DFT results

## Ga2SbAs (Cm)
rev-vdW-DF2 results
remark: doubtful: it includes the strain energy of another functional's geometry
mixing energy relative to GaAs and GaSb in the P63mc structure: 29.00 meV/atom